Computed values

FeCo2Al3 (P4/mmm, No. 123), (110) surface, 4.0 Å thick; DFT-PBEsol; work function: 4.68 eV
Mg7In2Ga (P3m1, No. 156), neutral magnesium vacancy (next to 4 In and 6 Mg), calculated in a cell of 70 atoms; AM05; density of states within about 0.4 eV of the Fermi level: 0.372 states/eV per atom
Ba2UCuO6 (I4/m, No. 87), fluorine incorporated on the oxygen sublattice (4-fold site), 1/18 substitution; SevenNet-0 (machine-learned potential); substitution energy: -1.37 eV
Ti2PtNi2 (P4/mbm, No. 127); PET-OMat-S (machine-learned potential); lowest optical phonon at the zone centre (negative if imaginary): 74.70 cm⁻¹
Fe2Co3Ge (P-3m1, No. 164), neutral cobalt vacancy (next to 5 Fe and 3 Ge), calculated in a cell of 36 atoms; DFT-PBEsol; net spin moment of the cell: 56.36 μB; largest spin moment on one atom: 2.837 μB
ZrPtPd2 (Cmcm, No. 63), (001) surface, 6.9 Å thick; DFT-HSE06; theoretical band gap: 0.00 eV
Cu2NiAsS4 (I-42m, No. 121), cobalt incorporated on the copper sublattice, 1/8 substitution; SG4; density of states within about 0.4 eV of the Fermi level: 0.576 states/eV per atom
Ga4Al4N7As (Cm), Hg substituting for Al (site 3 of 4), 25% Hg; PBEsol+D3 (remark: doubtful: the k-mesh, or the interpolation on it, may be too coarse); density of states within about 0.4 eV of the Fermi level: 0.156 states/eV per atom